Computed values

compound & symmetry & functional & result \\
\hline
NiLi₂Cl₅ & Cmcm & HSE06 hybrid DFT & computed E_gap 1.2 eV \\
RhWNb₄ & P2/m & r2SCAN meta-GGA & formation energy from the elements -0.2 eV atom⁻¹ \\
PdFr₂Br₅ & P4/mmm & r²SCAN+rVV10 shifted to the HSE06 gap & direct optical absorption onset E_onset at 10 μm⁻¹ 1.20 eV; theoretical maximum power conversion efficiency of a 0.5 μm thick solar cell from direct absorption 28.6 % \\
NbK₆As₃O & P2₁3 & r²SCAN+rVV10 & energy above the hull (EAH) 0.0 meV/atom; cohesive energy of the solid 3.19 eV atom⁻¹; volumetric mass density 2.86 g/cm3 \\